{"compound": "MgIn2Ti(BO3)4", "space_group": "P-1", "method": "HSE", "magnetic moment per atom [μB/atom]": 0.00}
{"compound": "FeGdO12Sc3Y", "space_group": "P1", "method": "r²SCAN", "remark": "the magnetic order is undecided", "magnetic moment per atom [μB/atom]": 0.11}
{"compound": "BaFO4PZn", "space_group": "Cc", "method": "r²SCAN", "magnetic moment per atom [μB/atom]": 0.00}
{"compound": "ordered Sr0.8Ca0.2O", "space_group": "R-3m", "method": "r²SCAN", "magnetic moment per atom [μB/atom]": 0.00}
{"compound": "Ti22WO48", "space_group": "P2/m", "method": "r2SCAN+U", "magnetic moment per atom [μB/atom]": 0.00}
{"compound": "Ac2O5Zn2", "space_group": "Pnma", "method": "r2SCAN+U", "magnetic moment per atom [μB/atom]": 0.00}
{"compound": "Mg3Pt2Sr", "space_group": "P6/mmm", "method": "r²SCAN", "magnetic moment per atom [μB/atom]": 0.00}
{"compound": "CaCdNb2O7", "space_group": "Ima2", "method": "GGA-PBEsol", "magnetic moment per atom [μB/atom]": 0.00}
{"compound": "Ag2HgPd3Y", "space_group": "Cmmm", "method": "r²SCAN", "magnetic moment per atom [μB/atom]": 0.00}
{"compound": "FeMnO24P6Sb2Sn", "space_group": "R3", "method": "r2SCAN+U", "remark": "the magnetic order is undecided", "magnetic moment per atom [μB/atom]": 0.26}
{"compound": "TiMoN4H2", "space_group": "Pm", "method": "r2SCAN+rVV10", "magnetic moment per atom [μB/atom]": 0.00}
{"compound": "Nd8V7SiO32", "space_group": "Pmm2", "method": "r²SCAN", "remark": "4f moments left out; the magnetic order is undecided", "magnetic moment per atom [μB/atom]": 0.02}
{"compound": "Al2B4BaW4", "space_group": "I-42m", "method": "r²SCAN", "magnetic moment per atom [μB/atom]": 0.00}
{"compound": "C4CeN2Zr5", "space_group": "P21/m", "method": "GGA-PBEsol", "magnetic moment per atom [μB/atom]": 0.00}
{"compound": "AgInO7V2", "space_group": "C2", "method": "HSE", "magnetic moment per atom [μB/atom]": 0.00}
{"compound": "Sc2SiO5 (scandium monosilicate)", "space_group": "C2/c", "method": "HSE", "magnetic moment per atom [μB/atom]": 0.00}
{"compound": "B12Ti13", "space_group": "Cmmm", "method": "r²SCAN", "magnetic moment per atom [μB/atom]": 0.00}
{"compound": "Ba2PtGeBN", "space_group": "Imm2", "method": "r2SCAN+rVV10", "magnetic moment per atom [μB/atom]": 0.00}
{"compound": "Ta9N4", "space_group": "R-3m", "method": "r²SCAN", "magnetic moment per atom [μB/atom]": 0.00}
{"compound": "Pd2Cu9Au2Zn3Sb2", "space_group": "P-3m1", "method": "r²SCAN", "magnetic moment per atom [μB/atom]": 0.00}
{"compound": "Be2Mg3Mo2N6", "space_group": "P-3m1", "method": "r²SCAN", "magnetic moment per atom [μB/atom]": 0.00}
{"compound": "Al7N6O2Rb", "space_group": "Pnma", "method": "r2SCAN+rVV10", "magnetic moment per atom [μB/atom]": 0.00}
{"compound": "HfO32SiW7Y7", "space_group": "P1", "method": "r2SCAN+U", "remark": "the magnetic order is undecided", "magnetic moment per atom [μB/atom]": 0.15}
{"compound": "K2PtSb2", "space_group": "Cmmm", "method": "r2SCAN+rVV10", "magnetic moment per atom [μB/atom]": 0.00}